Computed values

Formula & Symmetry & System & Method & Remark & Result \\
\hline
bilayer of WSiGeN4 (N-Si-N-W-N-Ge-N from the bottom) on MoSi2N4 in AbBcBbA CaAbAaC stacking & - & bottom-up stacking notation, uppercase anions, strained into a commensurate 1×1 cell & DFT-LDA & not checked against measurements & energy relative to AbBcBbA BcCaCcB stacking -0.05 meV per unit cell; interlayer distance between facing atomic planes 2.994 Å; electrostatic potential jump from the vacuum below to the vacuum above -695.0 mV; interlayer shear frequency ω_S in the rigid-layer model 15.6 cm^-1; layer-breathing mode (LBM) frequency for rigid layers 25.2 cm^-1 \\
gaseous RuCl(CO)4 & - & name: tetracarbonylchlororuthenium & binary-encounter-Bethe (BEB) theory on G0W0 levels//ωB97X-D3(BJ) & not checked against measurements & peak total electron-impact ionisation cross-section 20.8 Å²; electron energy at the ionization cross section maximum 84 eV \\
tetragonal W2N & No. 141 & freestanding 0.59-nm-diameter nanowire oriented along the [001] direction, 18-atom W12N6 repeat unit, axial transport at 300 K & PBEsol on rescaled r2SCAN geometries & not checked against measurements; functionals differ widely on its moments; very sensitive to the Fermi level & ballistic-limit conductance (chemical potential shift Δμ = -0.2 eV) 2.67 G₀; ballistic-limit conductance (chemical potential shift Δμ = -0.1 eV) 1.79 G₀; ballistic-limit conductance (chemical potential shift Δμ = +0.1 eV) 1.23 G₀; ballistic-limit conductance (chemical potential shift Δμ = +0.2 eV) 1.26 G₀ \\
amorphous In-Ga-Zn-O (In:Ga:Zn = 3:2:1) & - & O atom (bonded to 2 In, 1 Ga and 1 Zn; 3.98 Å from the defect) at interstitial H (charge +1; as a hydroxyl; nearest metals Ga at 2.4 Å, In at 2.6 Å, Ga at 2.7 Å, Ga at 3.1 Å and Ga at 3.2 Å) & HSE06 on r2SCAN geometries & such values missed their lab check; a learned potential made the glass; includes a lasting rearrangement of the glass & ¹⁷O quadrupole coupling constant (C_Q) 5.05 MHz \\
the reactant complex of the gas-phase oxidative addition IrH(CO)3 + CH3CH2I → IrH(C2H5)I(CO)3 & - & singlet & ωB97M-V//ωB97X-D3(BJ) & not checked against measurements & enthalpy at 298 K with respect to the infinitely separated reactants -35.3 kJ mol⁻¹ \\
hexagonal La2O3 & P-3m1 & Ni on La's site, charge 0, spin 3/2, about C3v symmetry, nucleus: Ni with 4 O at 1.86 to 1.94 Å, part of the defect and with the most spin & HSE & transition-metal guests' couplings missed their lab check; much of the isotropic part may be the PAW potential's error; the orbital term is left out, and may be large & A_iso(⁶¹Ni) 56.6 MHz \\
monoclinic HfO2 & - & defect pair of Ba on the Hf site and Sn on the Hf site (Ba_Hf–Sn_Hf), net charge -2 e & r²SCAN & such values missed their lab check, which had only other elements & initial-state Hf 4f ΔBE referenced to the defect-free host (1 atom, distance to defect center 3.0 Å, algebraic minimum over 2 nonequivalent sites at that distance) -0.71 eV; initial-state chemical shift of the hafnium 4f binding energy, referenced to the perfect lattice, for the atom with the higher value of 2 distinct kinds lying 3.0 Å from the centre of the defect -0.43 eV \\
AuSn & P63/mmc & NiAs-type structure, in shear on (0001) along [1-100], other stresses relaxed & GGA-PBEsol & - & shear stress (true) at 1.4% applied shear strain 0.43 GPa; shear stress (true) at 3.5% applied shear strain 1.04 GPa; shear stress (true) at 7% applied shear strain 1.94 GPa; shear stress (true) at 10.5% applied shear strain 2.83 GPa; shear stress (true) at 12.2% applied shear strain 3.18 GPa; shear stress (true) at 14% applied shear strain 3.37 GPa \\
a single P adatom on bare AlN(10-10) & - & - & r2SCAN+rVV10 & this method missed its lab check on barriers; the search for paths was incomplete; relaxed in another spin state, of nearly the same energy; assumes that the spin changes freely along the path & adatom migration barrier for hopping in the second most favorable direction 2.072 eV \\
pristine (110) facet of Cu & - & ordered monolayer of the phosphonic acid C18H39O3P (R-PO(OH)2 → RPO3H* + ½ H2, R = octadecyl), 4.46 molecules/nm², 2 per cell & rev-vdW-DF2 & not checked against measurements & φ (uncoated substrate) 4.72 eV \\
single interstitial Ni atom in a-Hf2Si2O5N2 & - & for q = +2, averaged over cells with only the lowest-energy site of each counted & r²SCAN & a learned potential made the glass & Q_B(Ni) 1.23 e; total magnetisation 2 μB \\
m-HfO2(010) with TiN(001) top and bottom electrodes and 7.5 additional O atoms per nm² & - & Hf atom (bonded to 7 O at 2.05 to 2.40 Å and 1 F at 2.69 Å; bonded to the added F; 3.2 Å into the monoclinic HfO2(010) from the electrode's outer plane) at interstitial F (0.6 Å outside the electrode's outer plane) in a stack & PBEsol ΔSCF on r2SCAN geometries & atoms' shifts narrowly missed their lab check; one small model of the interface; includes a wider rearrangement of the stack; atoms move off their sites; the frozen core made Hf's shifts 21% too large in test molecules & E_B(Hf 4f, with defect) − E_B(Hf 4f, same atom without defect) 0.23 eV; Hf 4f ΔBE, initial-state part (with defect minus without, same atom) 0.26 eV; final-state term of ΔE_B(Hf 4f) relative to the same atom in the defect-free model -0.03 eV \\
amorphous GaZnO_x (Ga/Zn = 5/1) & - & O atom (bonded to 3 Ga; 2.30 Å from the defect) at interstitial H (charge +1; as a hydroxyl; nearest metals Ga at 2.3 Å, Ga at 2.3 Å, Ga at 2.5 Å, Ga at 3.3 Å and Ga at 3.3 Å) & LAK on r2SCAN geometries & such values missed their lab check; a learned potential made the glass & ¹⁷O quadrupole coupling constant (C_Q) 4.81 MHz \\
α-Al2O3 & R-3c & Nb on Al's site, charge +1, spin 1/2, about C1 symmetry, nucleus: O with 3 Al at 1.86 to 1.99 Å and 1 Nb at 2.01 Å, 2.01 Å from the atom with the most spin & r2SCAN on HSE06 geometries & in a test radical the isotropic part was over 25% off the all-electron value & ¹⁷O A_iso -6.21 MHz; ¹⁷O anisotropic hfi parameter (A∥ − a)/2 -7.28 MHz \\
gas-phase reaction Cu(dmap)2 + OH → Cu(CH3N(CH3)CH2C(CH3)O)(dmap) + H2O & - & dmap: 1-dimethylamino-2-propoxide & ωB97M-V//ωB97X-D3(BJ) & this method missed its lab check on transition metals' reaction enthalpies & enthalpy change from reactants to products at 298 K -219.0 kJ mol⁻¹; ΔG of reaction at 100 °C and 1 bar -227.1 kJ mol⁻¹; ΔG of reaction at 200 °C and 1 bar -228.9 kJ mol⁻¹; ΔG of reaction at 300 °C and 1 bar -230.7 kJ mol⁻¹; ΔG of reaction at 400 °C and 1 bar -232.4 kJ mol⁻¹ \\
anatase TiO2 & No. 141 & defect pair of Y on the Ti site and Y on the Ti site (Y_Ti–Y_Ti), charge -1, spin 1/2, about C1 symmetry, nucleus: Y with 6 O at 2.10 to 2.28 Å, part of the defect, 4.64 Å from the atom with the most spin & HSE & the isotropic part lacks core polarization & ⁸⁹Y HFC principal value (smallest in magnitude) 0.22 MHz; intermediate-magnitude principal value of the ⁸⁹Y hyperfine tensor 0.28 MHz; ⁸⁹Y hyperfine A-tensor eigenvalue of largest magnitude 0.29 MHz \\
cubic Y2O3 & - & defect pair of Ge on the Y site and an O interstitial (Ge_Y–O_i), charge +2, spin 1/2, on the Y site with 6 O at a mean 2.28 Å, about C1 symmetry, nucleus: Y with 6 O at 2.21 to 2.41 Å, 2.33 Å from the atom with the most spin & PBEsol on HSE06 geometries & - & net unpaired spin inside the atomic Voronoi polyhedron -0.006 electrons \\
F-43m phase of BAs with Ge-for-B substitution at 3.12% of the B positions (doping level 1.1×10²¹ cm⁻³) & - & periodic dopants in the neutral charge state, lattice vectors of the r2SCAN-relaxed undoped host, spin-orbit effects omitted & LAK on r2SCAN geometries & the same calculation in HSE06 missed its lab check & m*_opt (undoped host, rigid bands, same electron concentration) 0.376 m0; ħω_p (unscreened, undoped host in the RBA, equal electron density) 2.04 eV \\
the reaction CH2CC* → CHCC* + H* on Al/Cu-terminated θ-CuAl2(101) & - & - & r2SCAN+rVV10//rev-vdW-DF2 & the same calculation in rev-vdW-DF2 missed its lab check; the surface itself rearranges; the barrier may be far too high, as the path may not begin at the reactant's lowest pose & activation energy (E_a) relative to the adsorbed reactant state 1.39 eV \\
the reaction Pt(CH3)2(CO)2* → Pt(CH2)(CH3)(CO)2* + H* on Pt(111) & - & - & harmonic transition-state theory on r2SCAN+rVV10//rev-vdW-DF2 & the same calculation in rev-vdW-DF2 missed its lab check on barriers & base-10 logarithm of the forward reaction rate constant in s⁻¹ at 200 °C 6.4; base-10 logarithm of the forward reaction rate constant in s⁻¹ at 300 °C 7.5; base-10 logarithm of the forward reaction rate constant in s⁻¹ at 400 °C 8.2; common logarithm of the reaction probability per molecule striking the surface from the gas at 300 °C 0.0 \\
reaction Ni(EtCp)2* → Ni(EtCp)* + (EtCp)* on Al/Ni-terminated NiAl(110) precovered with 7.3 CH3 per nm² & - & A = 1.64 nm² & harmonic transition-state theory on optB88-vdW//rev-vdW-DF2 & the same calculation in rev-vdW-DF2 missed its lab check on clean surfaces' barriers; the barrier may be too high, as the path starts above the reactants' lowest state; a lower path, on which other bonds change too, may exist; may be too fast, as any rise to the separated fragments isn't counted & base-10 logarithm of the forward reaction rate constant in s⁻¹ at 200 °C -15.1; base-10 logarithm of the forward reaction rate constant in s⁻¹ at 300 °C -10.3; base-10 logarithm of the forward reaction rate constant in s⁻¹ at 400 °C -7.0; base-10 logarithm of the reaction probability per incident gas molecule at 300 °C, if not blocked by the layer -21.2 \\
S_O near the a-SiO2/monolayer MoS2 interface & - & distance to interface 2 = 3.2 Å, in a-SiO2, Si coordination number 2 & HSE06+D3(BJ) & one site in one model & total spin magnetization in charge state 0 0.00 μB; minimum bond length at the S atom (S–Si bond), charge state 0 2.097 Å; net atomic charge on the S atom from IAO population analysis, charge state 0 -0.42 e \\
solid B3N9Cl6 (SMILES N#[N+]N1[B-](Cl)(Cl)N([N+]#N)[B-](Cl)(Cl)N([N+]#N)[B-]1(Cl)Cl) & - & P21/c phase, molecular solid, 4 formula units in each primitive cell & rev-vdW-DF2 & this method missed its lab check on differences between like compounds; melting and decomposition are ignored; a very soft mode may overstate the entropy and pressure; this functional's sublimation energies depend on the pseudopotentials & common logarithm of the equilibrium vapor pressure in Pa at 0 °C -1.1; common logarithm of the equilibrium vapor pressure in Pa at 25 °C 0.4; common logarithm of the equilibrium vapor pressure in Pa at 50 °C 1.7; common logarithm of the equilibrium vapor pressure in Pa at 100 °C 3.8; subl. temp. (VP = 1 mmHg) 331 K \\
single interstitial Pd atom in a-W4N & - & starting positions at the largest voids, after relaxation, mean over sites & r²SCAN & a learned potential made the glass & net atomic charge of Pd at its resting site from Bader analysis -0.76 e; Bader volume of Pd at rest 16.2 Å³; atomic magnetic moment of Pd at a local energy minimum 0 μB; d_min(Pd–X) at rest, X = any neighbouring atom 2.42 Å \\